formula, system, method, remark, result
amorphous phase of Na2Si2O5, "one triplet O2 molecule, at one cell's bottleneck, in a ring of 3 Na, 3 Si and 6 O atoms, centred 1.8 Å from the nearest atom of the undisturbed glass, closest contact O to Na 2.35 Å", r2SCAN on r2SCAN+rVV10 geometries, "not checked against measurements; a learned potential made the glass; bonds of the glass change; the search can miss sites where the gas takes an electron or reacts; one of the path's saddles is unconfirmed, so the barrier may be too low", "activation energy for permeation, from the gas phase to the top of the easiest path through the glass 0.97 eV; activation energy for diffusion, from the most stable site to the top of the easiest path through the glass 0.85 eV"
amorphous phase of LaAlO3, "one N2 molecule, at one cell's bottleneck, in a ring of 5 Al and 5 O atoms, centred 1.68 Å from the nearest atom of the undisturbed glass, closest contact N to O 2.39 Å", r2SCAN+rVV10, not checked against measurements; a learned potential made the glass; bonds of the glass change, "activation energy for permeation, from the gas phase to the top of the easiest path through the glass 2.57 eV; activation energy for diffusion, from the most stable site to the top of the easiest path through the glass 1.97 eV; ZPE correction to the permeation barrier 0.07 eV"
amorphous phase of InGaZnO4, "one Ne atom, at one cell's bottleneck, in a ring of 1 Ga, 1 In, 2 Zn and 4 O atoms, centred 1.48 Å from the nearest atom of the undisturbed glass, closest contact Ne to O 2.21 Å", r2SCAN on r2SCAN+rVV10 geometries, not checked against measurements; a learned potential made the glass; bonds of the glass change, "activation energy for permeation, from the gas phase to the top of the easiest path through the glass 2.54 eV; activation energy for diffusion, from the most stable site to the top of the easiest path through the glass 2.38 eV"
amorphous phase of GeSe2, "one H2O molecule, closest guest–host pair H···Se at 2.30 Å, in one cell's bottleneck centred 1.84 Å from the nearest atom of the glass without the guest", r2SCAN+rVV10, not checked against measurements; a learned potential made the glass; a lower path may be missing, "activation energy for permeation, from the gas phase to the top of the easiest path through the glass 0.01 eV; activation energy for diffusion, from the most stable site to the top of the easiest path through the glass 0.54 eV; ZPE correction to the permeation barrier 0.06 eV"
amorphous phase of GeO2, "one He atom, at one cell's bottleneck, in a ring of 8 Ge and 8 O atoms, centred 2.24 Å from the nearest atom of the undisturbed glass, closest contact He to O 2.38 Å", rev-vdW-DF2 on r2SCAN+rVV10 geometries, not checked against measurements; a learned potential made the glass, "activation energy for permeation, from the gas phase to the top of the easiest path through the glass 0.19 eV; activation energy for diffusion, from the most stable site to the top of the easiest path through the glass 0.24 eV"
"hydrogenated amorphous silicon carbonitride (a-SiCN:H, 21 at.% H, Si46N32C26H28 cell)", "one CH4 molecule, at one cell's bottleneck, in a ring of 10 Si, 6 C and 4 N atoms, centred 1.82 Å from the nearest atom of the undisturbed glass, closest contact H to H 1.73 Å", r2SCAN+rVV10, "not checked against measurements; the glass is a bond-switching model; for the intact gas, which may also react with the glass", "activation energy for permeation, from the gas phase to the top of the easiest path through the glass 0.99 eV; ZPE correction to the permeation barrier 0.12 eV"
amorphous phase of La2Si2O7, "one He atom, at one cell's bottleneck, in a ring of 2 La, 2 Si and 4 O atoms, centred 1.91 Å from the nearest atom of the undisturbed glass, closest contact He to O 2.24 Å", PBE0-D3(BJ) on r2SCAN+rVV10 geometries, not checked against measurements; a learned potential made the glass, "activation energy for permeation, from the gas phase to the top of the easiest path through the glass 0.97 eV; activation energy for diffusion, from the most stable site to the top of the easiest path through the glass 0.93 eV"
amorphous phase of ZrSiO4, "one Kr atom, at one cell's bottleneck, in a ring of 5 Zr, 4 Si and 9 O atoms, centred 1.84 Å from the nearest atom of the undisturbed glass, closest contact Kr to O 2.63 Å", rev-vdW-DF2 on r2SCAN+rVV10 geometries, not checked against measurements; a learned potential made the glass; bonds of the glass change, "activation energy for permeation, from the gas phase to the top of the easiest path through the glass 2.29 eV; activation energy for diffusion, from the most stable site to the top of the easiest path through the glass 1.69 eV"
amorphous phase of Ga2O3, one Ar atom, rev-vdW-DF2 on r2SCAN+rVV10 geometries, "not checked against measurements; a learned potential made the glass; in some cells a lower path may be missing, or the top is approximate, as no saddle converged, or one of the path's saddles is unconfirmed, so the barrier may be too low, or what the saddle joins is unconfirmed", "overall permeation barrier along the optimal minimum-energy path (MEP) through the glass, referenced to the isolated gas species (5-cell median) 4.16 eV; median Ea for diffusion (highest transition state on the easiest route through the glass vs. the most stable site, n = 5 cells) 3.34 eV"
amorphous phase of TiSi2O6, "one Kr atom, at one cell's bottleneck, in a ring of 4 Ti, 4 Si and 8 O atoms, centred 1.81 Å from the nearest atom of the undisturbed glass, closest contact Kr to O 2.78 Å", r2SCAN on r2SCAN+rVV10 geometries, not checked against measurements; a learned potential made the glass; bonds of the glass change, "activation energy for permeation, from the gas phase to the top of the easiest path through the glass 2.31 eV; activation energy for diffusion, from the most stable site to the top of the easiest path through the glass 2.35 eV"
amorphous phase of GeSe, one He atom, rev-vdW-DF2 on r2SCAN+rVV10 geometries, not checked against measurements; a learned potential made the glass, "overall permeation barrier along the optimal minimum-energy path (MEP) through the glass, referenced to the isolated gas species (5-cell median) 0.68 eV; median Ea for diffusion (highest transition state on the easiest route through the glass vs. the most stable site, n = 5 cells) 0.62 eV"
amorphous phase of Ta3N5, "one Ar atom, at one cell's bottleneck, in a ring of 5 Ta and 5 N atoms, centred 1.78 Å from the nearest atom of the undisturbed glass, closest contact Ar to N 2.44 Å", rev-vdW-DF2 on r2SCAN+rVV10 geometries, not checked against measurements; a learned potential made the glass; bonds of the glass change; a lower path may be missing, "activation energy for permeation, from the gas phase to the top of the easiest path through the glass 5.54 eV"